First-principles data

Experimentally, AgOCN (P21/m) has a formation enthalpy of -21.2 kcal/mol (cyanate, single crystal). We ran optB86b-vdW on AgOCN (P2$_1$/m, #11) and found that its formation energy per atom is -0.27 eV per atom.
When Cu$_3$Ru$_4$O$_{12}$ (Im$\bar{3}$, #204) is calculated with r2SCAN meta-GGA, the formation energy per atom is -1.02 eV per atom.
When Ba2VSi2O7Te (Pba2) is calculated with r²SCAN+U, the formation energy per atom is -2.83 eV per atom.
We ran GGA-PBE on Os$_2$MnSi (Fm$\bar{3}$m, #225) and found that its formation energy per atom is -0.21 eV per atom.
We ran r2SCAN meta-GGA on Lu2ScAu2 (P-3m1) and found that its formation energy per atom is -0.66 eV per atom.
We ran HSEsol on MgCdSiS$_4$ (I$\bar{4}$, #82) and found that its formation energy per atom is -1.00 eV per atom.
When RbAuSe$_3$ (C2/c, #15) is calculated with r2SCAN meta-GGA, the formation energy per atom is -0.55 eV per atom.
We ran GGA-PBE on RbMnO2 (Pnma) and found that its formation energy per atom is -1.57 eV per atom.
When K3CrSe3 (P63/mcm) is calculated with GGA-PBE, the formation energy per atom is -0.87 eV per atom.
When Ra2MgSi2O7 (P-421m) is calculated with r2SCAN meta-GGA, the formation energy per atom is -3.15 eV per atom.
We ran r2SCAN meta-GGA on Na2ZnGe (Cmcm) and found that its formation energy per atom is -0.20 eV per atom.
We ran r2SCAN meta-GGA on NdThRu$_3$Si$_3$ (P4/nmm, #129) and found that its formation energy per atom is -0.93 eV per atom.